r²SCAN predicts that CuMnO2 in No. 2 (+1% (001) biaxial strain) has a longest Mn–X distance (X = first-shell neighbor) of 1.944 Å and an εzz (z normal to the (001) plane) of -0.493 %.
GGA-PBEsol predicts that MnFe2 in No. 69 (-0.8% (001) biaxial strain) has a longest Mn–X distance (X = first-shell neighbor) of 2.415 Å and an εzz (z normal to the (001) plane) of 0.561 %.